Computed values

Calculations on Cs₄TlF₅ (#79) with r2SCAN yield a 5p orbital population per Cs atom (occupied states) of 5.9, an occupied Cs 5p band center relative to the valence band maximum of -6.36 eV, a 6s orbital population per Tl atom (occupied states) of 1.8, an occupied Tl 6s band center relative to the valence band maximum of -2.52 eV, a 6p orbital population per Tl atom (occupied states) of 0.5 and an occupied Tl 6p band center relative to the valence band maximum of -2.38 eV.
Calculations on La₈Al₂Sn (#71) with r2SCAN yield a 5d orbital population per La atom (occupied states) of 2.3, a La 5d-band center vs. EF (occupied states) of -1.26 eV, a 4f orbital population per La atom (occupied states) of 0.1, a La 4f-band center vs. EF (occupied states) of -0.87 eV, a 3p orbital population per Al atom (occupied states) of 2.0 and an Al 3p-band center vs. EF (occupied states) of -1.39 eV.
With r2SCAN, we obtain for LaRh2Ge (Cmcm) a 5d orbital population per La atom (occupied states) of 2.0, a La 5d-band center vs. EF (occupied states) of -2.50 eV, a 4f orbital population per La atom (occupied states) of 0.2, a La 4f-band center vs. EF (occupied states) of -1.81 eV, a 4d orbital population per Rh atom (occupied states) of 8.4 and a Rh 4d-band center vs. EF (occupied states) of -2.47 eV.
With r2SCAN, we obtain for ScCuZn₄ (#51) a 3d orbital population per Sc atom (occupied states) of 2.2, a Sc 3d-band center vs. EF (occupied states) of -1.63 eV, a 3d orbital population per Cu atom (occupied states) of 9.8, a Cu 3d-band center vs. EF (occupied states) of -3.59 eV, a 3d orbital population per Zn atom (occupied states) of 10 and a Zn 3d-band center vs. EF (occupied states) of -7.44 eV.
With r2SCAN, we obtain for Tl3AcAs2O6 (P-3m1) a 2p orbital population per O atom (occupied states) of 4.8 and an occupied O 2p band center relative to the valence band maximum of -2.77 eV.
With r2SCAN+U, we obtain for Ge₂VO₆ (#14) a 4s orbital population per Ge atom (occupied states) of 0.5, an occupied Ge 4s band center relative to the valence band maximum of -8.88 eV, a 4p orbital population per Ge atom (occupied states) of 0.9, an occupied Ge 4p band center relative to the valence band maximum of -5.68 eV, a 3d orbital population per V atom (occupied states) of 2.9 and an occupied V 3d band center relative to the valence band maximum of -3.76 eV.
Calculations on La₂Rh₄Sb₃As (#115) with r2SCAN yield a 4p orbital population per As atom (occupied states) of 3.4 and an As 4p-band center vs. EF (occupied states) of -4.01 eV.
With r2SCAN+U, we obtain for NaMgVCl₆ (#163) a 3d orbital population per V atom (occupied states) of 3.3, an occupied V 3d band center relative to the valence band maximum of -1.86 eV, a 3p orbital population per Cl atom (occupied states) of 5.6 and an occupied Cl 3p band center relative to the valence band maximum of -2.36 eV.
With r2SCAN, we obtain for Ag₆ZnAl₃ (#11) a 4d orbital population per Ag atom (occupied states) of 9.8, an Ag 4d-band center vs. EF (occupied states) of -5.48 eV, a 3d orbital population per Zn atom (occupied states) of 10, a Zn 3d-band center vs. EF (occupied states) of -7.79 eV, a 3p orbital population per Al atom (occupied states) of 2.6 and an Al 3p-band center vs. EF (occupied states) of -3.94 eV.
Calculations on EuMnOTe₂ (#12) with r2SCAN yield a 5d orbital population per Eu atom (occupied states) of 1.4, a Eu 5d-band center vs. EF (occupied states) of -4.15 eV, a 4f orbital population per Eu atom (occupied states) of 6.7, a Eu 4f-band center vs. EF (occupied states) of -0.43 eV, a 3d orbital population per Mn atom (occupied states) of 5.4 and a Mn 3d-band center vs. EF (occupied states) of -3.53 eV.
Calculations on EuBe₃O₄ (#190) with r2SCAN yield a 5d orbital population per Eu atom (occupied states) of 0.8, an occupied Eu 5d band center relative to the valence band maximum of -6.01 eV, a 4f orbital population per Eu atom (occupied states) of 6.9, an occupied Eu 4f band center relative to the valence band maximum of -0.12 eV, a 2p orbital population per O atom (occupied states) of 5.0 and an occupied O 2p band center relative to the valence band maximum of -6.22 eV.
Calculations on RaZnAm₂S₅ (#140) with r2SCAN yield a 3d orbital population per Zn atom (occupied states) of 10, a Zn 3d-band center vs. EF (occupied states) of -6.81 eV, a 6d orbital population per Am atom (occupied states) of 2.0, a 5f orbital population per Am atom (occupied states) of 6.4, an Am 5f-band center vs. EF (occupied states) of -0.81 eV and a 3p orbital population per S atom (occupied states) of 4.8.
With r2SCAN, we obtain for LaRuAl₃ (#194) a 3p orbital population per Al atom (occupied states) of 1.9 and an Al 3p-band center vs. EF (occupied states) of -2.81 eV.
With r2SCAN, we obtain for Hf₃CoRh₂ (#123) a 5d orbital population per Hf atom (occupied states) of 3.0, a Hf 5d-band center vs. EF (occupied states) of -3.04 eV, a 3d orbital population per Co atom (occupied states) of 7.7, a Co 3d-band center vs. EF (occupied states) of -2.68 eV, a 4d orbital population per Rh atom (occupied states) of 8.3 and a Rh 4d-band center vs. EF (occupied states) of -3.47 eV.
With r2SCAN+rVV10, we obtain for Ba₂CaSe₃ (#70) a 5p orbital population per Ba atom (occupied states) of 6.0, an occupied Ba 5p band center relative to the valence band maximum of -11.97 eV, a 4p orbital population per Se atom (occupied states) of 5.4 and an occupied Se 4p band center relative to the valence band maximum of -1.05 eV.
Calculations on Rb₂NpO₂Br₄ (#12) with r2SCAN+U yield a 4p orbital population per Rb atom (occupied states) of 6.0, an occupied Rb 4p band center relative to the valence band maximum of -9.00 eV, a 6d orbital population per Np atom (occupied states) of 1.8, an occupied Np 6d band center relative to the valence band maximum of -2.82 eV, a 5f orbital population per Np atom (occupied states) of 3.9 and an occupied Np 5f band center relative to the valence band maximum of -1.53 eV.